Simulation summary

## one W atom on free-standing pristine monolayer 1H-WSe2, at 2% biaxial tension, where it lands, in a periodic sheet of 81 atoms
r2SCAN+rVV10 results
HOMO energy relative to the vacuum level on the atom's side: -4.61 eV
LUMO energy relative to the vacuum level on the atom's side: -4.11 eV

## amorphous InGaZnO4 cooled from the melt at 3 K/ps, Ga atom (bonded to 4 O; 3.65 Å from the defect) at an O vacancy (charge 0; the missing O was bonded to 2 Ga and 2 Zn; nearest metals Ga at 1.5 Å, Zn at 1.8 Å, Zn at 1.9 Å, Ga at 2.4 Å and Zn at 3.5 Å)
HSE06 on r2SCAN geometries results
remark: such values missed their lab check; a learned potential made the glass
NQCC C_Q for Ga-71: 4.3 MHz